{"formula": "a free-standing (100) film of 3 cation layers cut from antipolar orthorhombic (Pbca) Hf0.5Zr0.5O2", "case": "indexed on a 10.0 × 5.2 × 5.1 Å cell, Hf and Zr in alternate planes, bare", "xc": "HSE06 on r²SCAN+rVV10 geometries", "remark": "not checked against measurements", "total energy of the corresponding bulk phase relative to the bulk m-phase (P21/c) [meV per cation]": 55.4}
{"formula": "slab model of the tetragonal HfO2 (101) surface (P42/nmc, free-standing, 5 cation layers)", "case": "indexed on a 3.6 × 3.6 × 5.2 Å cell, with 4 HF taken up on each face per 45 Å² cell", "xc": "PBEsol on r²SCAN+rVV10 geometries", "remark": "not checked against measurements", "total energy of the corresponding bulk phase relative to the bulk m-phase (P21/c) [meV per cation]": 134.8}
{"formula": "isolated slab with 8 metal-atom layers built from bulk ferroelectric Pca21 ZrO2 in the (101) orientation", "case": "polar axis c, with 4 H2O taken up on each face per 37 Å² cell", "xc": "PBEsol on r²SCAN+rVV10 geometries", "remark": "not checked against measurements", "total energy of the corresponding bulk phase relative to the bulk m-phase (P21/c) [meV per cation]": 52.3}